The As–Mn complex (AsN–MnGa) in GaN (charge 0, spin 2, about C3v symmetry, nucleus: Ga with 4 N at 1.94 to 2.01 Å, 4.55 Å from the atom with the most spin) was studied in r2SCAN on HSE06 geometries (remark: the isotropic part lacks core polarization; in a test radical the isotropic part was over 25% off the all-electron value), where its isotropic ⁶⁹Ga hyperfine coupling a equals 5.37 MHz and its axial ⁶⁹Ga hyperfine coupling b (A∥ = a + 2b) equals 0.33 MHz.